First-principles data

According to rev-vdW-DF2//r2SCAN+rVV10, amorphous SiO$_{2}$ with 2.1 OSiMe3 and 2.1 OH per nm², with adsorbed HfI$_{4}$ (molecular adsorbate, areal density 0.69 nm⁻²) (remark: not checked against measurements; distant slab atoms move, so it may depend on the cell's size; one small patch, and a learned potential made the glass; the surface is metastable, as it has a lower form) has an adsorption energy (negative if bound) of -1.00 eV.
According to HSE06 on r2SCAN geometries, a hydroxyl's H at interstitial H (charge -1; with two electrons trapped on metals) in reduced-density amorphous InGaZnO$_{4}$ (ρ = 5.53 g cm⁻³) (remark: such values missed their lab check, which had only other elements; a learned potential made the glass; some sites may ionize in a larger cell; some sites aren't minima in HSE06; most sites include a lasting rearrangement of the glass; most sites are probably less stable than at charge +1) has a size of the quadrupole coupling C_Q of ²H (mean over the 3 sites where its O is bonded to 3 In) of 0.259 MHz, a size of the quadrupole coupling C_Q of ²H (mean over the 4 sites where its O is bonded to 1 In and 1 Ga) of 0.218 MHz, a size of the quadrupole coupling C_Q of ²H (mean over the 3 sites where its O is bonded to 1 In, 1 Ga and 1 Zn) of 0.258 MHz and a size of the quadrupole coupling C_Q of ²H (mean over the 3 sites where its O is bonded to 1 In and 1 Zn) of 0.266 MHz.
According to harmonic transition-state theory on r2SCAN+rVV10//rev-vdW-DF2, the reaction Al(N(CH3)3)* → Al* + N(CH3)3* on W(110) (remark: the same calculation in rev-vdW-DF2 missed its lab check on barriers; the barrier may be too low, as DFT didn't follow the whole path) has a log10 of the forward rate constant in s⁻¹ (200 °C) of 1.1, a log10 of the forward rate constant in s⁻¹ (300 °C) of 3.2, a log10 of the forward rate constant in s⁻¹ (400 °C) of 4.7 and a log10 of the backward rate constant in s⁻¹ (300 °C, per site at unit coverages) of 6.9.
At the r2SCAN + Boltzmann transport with a constant mean free path level, cubic B$_{2}$Cu$_{5}$Pd$_{5}$ (F-43m, No. 216) (after r2SCAN structural relaxation) (remark: this method missed its lab check; may not be converged; the bands' parts of the mean Hall coefficient nearly cancel, so unequal scattering could change even its sign) shows an apparent carrier density from the size of the mean Hall coefficient at 295 K of 3.14 ×10²² cm⁻³ and a Hall mobility at 295 K per nm of mean free path of 0.881 cm²/(V s).
At the harmonic transition-state theory on rev-vdW-DF2 level, the CH$_{2}$CHC* → CHCHC* + H* step on the Si-terminated IrSi(011) slab (axes b < a < c) (remark: this method missed its lab check on barriers) shows a log10 of the forward rate constant in s⁻¹ (200 °C) of 5.5, a log10 of the forward rate constant in s⁻¹ (300 °C) of 6.8, a log10 of the forward rate constant in s⁻¹ (400 °C) of 7.7 and a log10 of the backward rate constant in s⁻¹ (300 °C, per site at unit coverages) of 7.8.
According to r2SCAN with spin–orbit coupling + Boltzmann transport with a constant mean free path, Zr5Ge3 (P63/mcm) (r2SCAN structure) (remark: the same calculation in r2SCAN missed its lab check) has an ordinary weak-field Hall coefficient at 295 K (negative if electron-like) (field along a) of -1.77 ×10⁻¹⁰ m³/C, an ordinary weak-field Hall coefficient at 295 K (negative if electron-like) (field along c) of 9.45 ×10⁻¹⁰ m³/C and an ordinary weak-field Hall coefficient at 295 K (negative if electron-like) (averaged over directions) of 1.97 ×10⁻¹⁰ m³/C.
According to r2SCAN+rVV10, a free-standing (111) film of 5 cation layers cut from polar orthorhombic (Pca21) Hf0.5Zr0.5O2 (polar axis c, Hf and Zr in alternate planes, with 2 × (O replaced by NH) on each face per 45 Å² cell) (remark: not checked against measurements) has a mean bond length of NH2 bound to 2 cations (at the polarization's negative face) of 2.30 Å, a mean Bader charge of NH2 bound to 2 cations (at the polarization's negative face) of -0.63 e, a mean bond length of O bound to 2 cations (at the polarization's negative face) of 1.99 Å, a mean Bader charge of O bound to 2 cations (at the polarization's negative face) of -1.27 e, a mean bond length of O bound to 3 cations (at the polarization's negative face) of 2.15 Å and a mean Bader charge of O bound to 3 cations (at the polarization's negative face) of -1.34 e.
At the r2SCAN molecular dynamics level, the recoil ejection of F from the surface of bare p(2×2) buckled-dimer (100) surface of silicon modified by adding 6.8 fluorine atoms per square nanometer (outermost F atom with 1 F-Si bond to the surface, recoil along the outward surface normal, 1.18 nm² cell, 0 K) (remark: this method missed its lab check on differences between elements' cohesive energies; from the kinematics of one elastic head-on hit from behind, so not a sputtering threshold) shows a minimum He ion energy to give the threshold recoil of 11.8 eV, a minimum Ne ion energy to give the threshold recoil of 6.80 eV, a minimum Ar ion energy to give the threshold recoil of 7.77 eV, a minimum Kr ion energy to give the threshold recoil of 11.3 eV, a minimum Xe ion energy to give the threshold recoil of 15.4 eV and a minimum electron energy to give the threshold recoil of 55.8 keV.
At the PBE0-D3(BJ)//ωB97X-D3(BJ) level, the gas-phase ion-pair formation e⁻ + SbCl2(OEt) → SbCl2⁻ + OEt⁺ (rearranged) + e⁻ (remark: not checked against measurements; a ground state's spin is unsure) shows a thermochemical threshold energy at 0 K of 7.54 eV.
According to r²SCAN, a Ga atom (bonded to 6 O; 3.67 Å from the defect) at an O vacancy holding one H (charge +1; as H on metal; the missing O was bonded to 4 In; nearest metals In at 2.0 Å, In at 2.3 Å, In at 2.6 Å, In at 2.7 Å and Ga at 3.4 Å) in amorphous InGaZnO_x (In/Ga/Zn molar ratio 10/1/1) (remark: such values missed their lab check; a learned potential made the glass; the sign means little, as η is near 1) has a quadrupole coupling C_Q of ⁷¹Ga of 13.0 MHz and a field-gradient asymmetry η of 0.95.
At the HSE level, an O atom (bonded to 2 Si at 1.62 to 1.64 Å with an angle of 136°; 2.9 Å from the defect's centre; 6.3 Å into the amorphous SiO2 from the interface) at an O vacancy with added NH (charge 0; 6.3 Å into the amorphous SiO2 from the interface) in a stack of amorphous InGaZnO$_{4}$ with an amorphous SiO$_{2}$ overlayer (model #2) (remark: one small model of the interface) shows an intrinsic-atomic-orbital (IAO) charge of O (ground state) of -0.91 e.
According to r2SCAN+rVV10, a substrate-free ZrO$_{2}$ film with a thickness of 5 cation layers, cut parallel to the (110) plane of the polar Pca21 crystal (uncapped clean surfaces, c-axis polar) (remark: not checked against measurements) has a polar displacement in the film's middle as a share of the bulk's (along the bulk's direction) of 99 %, a polar displacement of the cations relative to the anions in the film's middle (in-plane magnitude) of 0.286 Å and a polar displacement of the cations relative to the anions in the film's middle (out-of-plane magnitude) of 0.004 Å.